formula & space group & system & method & remark & result \\
\hline
NaAg2InCl6 & R3 & Cd substituting for In, 14.3% Cd & r²SCAN & - & M_tot per cell 1 μ_B; maximum atom-resolved spin moment 0.103 μ_B \\
SnGe3 & I-42d & neutral H interstitial, 32-atom cell, Ge-rich & HSE & doubtful: it includes the strain energy of another functional's geometry & ΔE_f 1.64 eV \\